[r2SCAN+rVV10] In2 Mo1 S2 (space group P3m1): calculated density = 6.13 g/cm³, formation energy ΔE_cp relative to the most competing phases = 21 meV per atom, E_coh per atom = 4.07 eV atom⁻¹, D(E_F) = 0.19 per eV per atom
[r2SCAN+rVV10] Cs1 O8 P2 Ta1 (space group P21/m): calculated density = 4.16 g/cm³, formation energy ΔE_cp relative to the most competing phases = 21 meV per atom, E_coh per atom = 5.94 eV atom⁻¹
[r2SCAN+rVV10] MgBeSbN3 (space group P21): calculated density = 4.79 g/cm³, formation energy ΔE_cp relative to the most competing phases = 133 meV per atom, E_coh per atom = 4.36 eV atom⁻¹
[optB86b-vdW] SbSiTe3 (space group R-3): calculated density = 5.51 g/cm³, formation energy ΔE_cp relative to the most competing phases = -38 meV per atom